Calculated properties

According to r2SCAN+rVV10, CaTiO3 perovskite (2 Nb_Ti + 1 Ca vacancy per 8 f.u.) (relaxed to zero stress, lowest-energy configuration sampled, SG P1) (remark: not checked against measurements) has an effective coordination number of Nb of 5.8, a largest displacement of Nb from its ideal site of 0.15 Å, a mean bond length of Ti of 1.947 Å, a shortest bond of Ti of 1.826 Å, an effective coordination number of Ti of 5.8 and a largest displacement of Ti from its ideal site of 0.18 Å. At the HISS level, a peroxide O-O dimer (self-trapped holes, defect charge +2) in amorphous In-Ga-O (3:1 In:Ga) (VBM-site average) (remark: a learned potential made the glass; not checked against measurements, and a related check on crystals missed) shows a transition level below conduction band (+2/0) of 1.59 eV and a transition level above valence band (+2/0) of 1.62 eV.